DFT results

CrCoB (Fmmm) by PBEsol+SOC → net magnetization 0.30 μ_B/atom
LaAsP (P2_1/c, #14), (001) facet, 10.1 Å slab by HSE06 → IP 3.57 eV
HfSnS4 (P2_1/m, #11), 2D form, 1-layer-thick film by SCAN (remark: doubtful: it includes the strain energy of another functional's geometry) → E_form -1.09 eV per atom
RuNiCu (Imm2), (010) surface, 9.0 Å film by optB86b-vdW → net magnetization 0.29 μ_B/atom
Cr3Si-type V3Ge, Lu-on-vanadium substitution, substitution level 1/24 by r²SCAN → average DOS within approximately ±0.4 eV of the Fermi level 1.096 states/eV per atom
MgZr3Rh4 (R-3m), neutral Mg-on-Rh antisite (14-fold site), 32-atom cell, from the pure elements by r²SCAN → defect formation enthalpy ΔHf 1.73 eV
Ba3LaTe4 (Cmmm, #65), K-on-Ba substitution (site 1 of 2), substitution level 1/12 by GGA-PBEsol → substitutional energy 0.86 eV
Zr3Ta2C5 (C2/m, #12), (100) facet, 18.7 Å slab by TM → average DOS within approximately ±0.2 eV of the Fermi level 0.382 states/eV per atom
Sb2SSe2 (R3m) by LDA → conduction-band effective mass 0.19 m0
Y2GeSb (Cmcm, #63), (001) facet, 6.1 Å slab by HSE06 → calculated VBM–CBM gap 0.00 eV
ScAuAgGa (F-43m, #216) by GGA-PBEsol (remark: without LO-TO splitting) → top zone-centre optical mode 213 cm⁻¹
SnS2 (C2/m, #12) by HSE06+D3(BJ) → calculated VBM–CBM gap 2.27 eV; vs observed: SnS2 (hexagonal, P-3m1): band gap 2.3 eV
Ru4Pt3 (I4/mmm) by r²SCAN → average DOS within approximately ±0.4 eV of the Fermi level 0.877 states/eV per atom
NiPdIr4Si4 (C2/m, #12) by r²SCAN → average distance between Ni and its 6 nearest neighbours 2.477 Å, average distance between Pd and its 6 nearest neighbours 2.538 Å
RuPtNi2Al2 (P4mm, #99), (110) facet, 5.9 Å slab by PET-OMat-S (machine-learned potential) → surface formation energy 1.82 J m-2
Hf3Ti2S10 (C2/m, #12), 2D form, 1-layer-thick film by HISS → electron affinity χ 5.38 eV
CaVF4 (I4_1md, #109), Cl-on-F substitution (next to 1 Ca and 2 V), substitution level 1/16 by PBEsol+DMFT → max. long-lived d moment (PM state) 2.977 μB, max. instantaneous d moment 3.009 μB
InGa2P2Sb (Cm, #8) by SCAN+rVV10 → direction-averaged hole mass mh (harmonic mean) 0.108 m0
La6Co2N (C2/m) by GGA-PBEsol → average volume per atom 27.5 Å^3/atom
SrGeTeO6 (P312, #149), (11-20) facet, 5.1 Å slab by r²SCAN → IP 6.24 eV
TaPd7 (C2/m, #12), neutral Pd vacancy defect (next to 12 Pd), Pd-rich limit, 32-atom supercell by MACE-MPA-0 (machine-learned potential) → defect formation enthalpy ΔHf 1.26 eV
FeCo5Ni2 (I4/mmm, #139), (100) facet, 5.2 Å slab by GGA-PBEsol → average DOS within approximately ±0.2 eV of the Fermi level 1.419 states/eV per atom, spin polarization near EF -75.54 %, highest spin moment of any atom 2.900 μB
Ba2Nb5O9 (P4/mmm, #123), Cd-on-Nb substitution (5-fold site), substitution level 1/10 by HSE06 → average DOS within approximately ±0.4 eV of the Fermi level 0.145 states/eV per atom
HfZrIr2Ni2 (Pm, #6) by r²SCAN → average DOS within approximately ±0.4 eV of the Fermi level 0.701 states/eV per atom, alloy formation enthalpy from the Cmcm parent compounds HfIrNi and ZrIrNi 0.755 meV atom⁻¹
wurtzite AlN (P6_3mc, #186), Ir-on-Al substitution, substitution level 1/24 by GGA-PBEsol (remark: doubtful: differences from other cells or methods may come from unequal k-meshes, smearings or other settings) → highest spin moment of any atom 0.833 μB
Ti8FeCo7 (Cmmm, #65), middle pair by SevenNet-0 (machine-learned potential) → energy of the pair relative to the two isolated defects 0.019 eV
MoPd12Au3 (P4/mmm, #123) by GGA-PBEsol → average DOS within approximately ±0.4 eV of the Fermi level 1.091 states/eV per atom
MgCd3PdPtCu6 (R3m, #160) by PET-OMat-S (machine-learned potential) → transverse acoustic velocity vT in polycrystalline form 2.041 km/s, ΘD (elastic) 274.1 K
In3Se4 (R-3m, #166), Mg-on-In substitution (3-fold site), substitution level 1/12 by rVV10 → average DOS within approximately ±0.4 eV of the Fermi level 0.161 states/eV per atom
NiCuAl (I4mm, #107) by GGA-PBEsol → average volume per atom 11.7 Å^3/atom
Sc2Cu2Zn (P4/mbm), (100) surface, 10.5 Å film by r²SCAN → calculated VBM–CBM gap 0.00 eV
T2-Ta5B2Si, neutral Ta vacancy defect (4-fold site), relative to the pure elements, supercell of 32 atoms by SevenNet-0 (machine-learned potential) → defect formation enthalpy ΔHf 1.62 eV